First-principles data

- InN(0001) with co-adsorbed H on surrounding sites, reaction C2H5* → C2H5(g) (desorption of a radical) at a surface In atom, H-covered to 0.75 monolayer, next to an H-covered In, 1.30 nm² periodic surface cell: HSE06-D3(BJ)//r2SCAN+rVV10 (remark: not checked against measurements) desorption energy 2.28 eV
- otherwise H-covered diamond(110), reaction NH2* → NH2(g) (desorption of a radical) at a surface C atom, a neighbouring C bears H, 1.07 nm² cell: HSE06-D3(BJ)//r2SCAN+rVV10 (remark: not checked against measurements) desorption energy 3.21 eV
- otherwise clean InAs(111)B-2×2, reaction CH3* → CH3(g) (desorption of a radical) at a surface As adatom, a neighbouring As bears nothing, 1.92 nm² cell: RPBE//r2SCAN+rVV10 (remark: not checked against measurements) desorption energy 0.74 eV
- otherwise clean (110)-oriented GaAs surface, reaction In(CH3)2* → InCH3* + CH3(g) (desorption of a radical) at a surface As atom, 1.35 nm² slab cell: HSE06-D3(BJ)//r2SCAN+rVV10 (remark: not checked against measurements) desorption energy 2.34 eV